Calculated properties

theta-Al2O3 (C2/m), F on O's site next to Hf on Al's site, charge -1, spin 1/2, on the O site with 3 Al at a mean 1.83 Å and the Al site with 6 O at a mean 1.93 Å, about C1 symmetry | HSE | combined contribution of all aluminum atoms to the net spin magnetisation: 0.28 electrons | combined contribution of all fluorine atoms to the net spin magnetisation: 0.05 electrons | combined contribution of all hafnium atoms to the net spin magnetisation: 0.44 electrons | combined contribution of all oxygen atoms to the net spin magnetisation: 0.22 electrons